{"compound": "LaIrGe", "system": "film with its surfaces parallel to the (001) planes, about 10 Å thick (on the ordered crystal's own axes)", "method": "DFT-LDA", "electron work function [eV]": 3.73}
{"compound": "MnNi5AlGa", "space_group": "#42", "method": "DFT-LDA", "remark": "doubtful: it includes the strain energy of another functional's geometry", "ΔH_mix relative to MnNi5Ga2 (I4/mmm) and MnNi5Al2 (I4/mmm) [meV/atom]": -6.384}
{"compound": "La5YAs6", "space_group": "C2/m", "system": "(010) surface, 12.8 Å film", "method": "DFT-LDA", "density of states within about 0.2 eV of the Fermi energy [states/eV per atom]": 0.209}
{"compound": "Co6NiSi7", "space_group": "#12", "system": "neutral B at an interstitial site (B_i), 28-atom cell", "method": "DFT (PBEsol)", "largest atomic shift in the host crystal [angstrom]": 0.841}
{"compound": "BaMg3", "space_group": "#194", "system": "(10-11) surface plane, 8.2 Å film", "method": "r2SCAN meta-GGA", "remark": "doubtful", "density of states within about 0.2 eV of the Fermi energy [states/eV per atom]": 0.866}
{"compound": "Cs2OsO2F4", "space_group": "#12", "system": "(010) surface plane, 6.3 Å film", "method": "r2SCAN meta-GGA", "E_vac − E_CBM [eV]": 3.35}
{"compound": "NaSrBO3", "space_group": "#14", "system": "Na-site Pb (Pb_Na), 1 in 8", "method": "HSE06 hybrid DFT", "calculated width of the largest electronic gap close to E_F [eV]": 3.060, "calculated gap between the highest occupied and lowest unoccupied levels [eV]": 1.478, "total spin magnetic moment of the cell [μB]": 1, "largest on-site spin moment [μB]": 0.161}
{"compound": "WIr2In", "space_group": "P4/mmm", "method": "DFT (PBEsol)", "bulk modulus [GPa]": 254}
{"compound": "BaTl2Cr2O8", "space_group": "R-3m", "system": "neutral Tl-on-Cr antisite, 26-atom cell", "method": "r2SCAN meta-GGA", "average outward relaxation of the first-neighbor shell around the defect [angstrom]": 0.419, "largest atomic shift in the host crystal [angstrom]": 0.698}
{"compound": "SnHfGe2O7", "space_group": "C2", "method": "evGW0@r2SCAN", "calculated width of the largest electronic gap close to E_F [eV]": 4.736, "calculated gap between the highest occupied and lowest unoccupied levels [eV]": 4.736}
{"compound": "B1 YS", "system": "(001) surface plane, 16.4 Å film", "method": "r2SCAN+SOC", "density of states within about 0.2 eV of the Fermi energy [states/eV per atom]": 0.394}
{"compound": "Ga6N2P3As", "space_group": "#156", "system": "As-site Si (Si_As), 1 in 4", "method": "HSE06 hybrid DFT", "remark": "doubtful", "total spin magnetic moment of the cell [μB]": 0.499, "largest on-site spin moment [μB]": 0.093}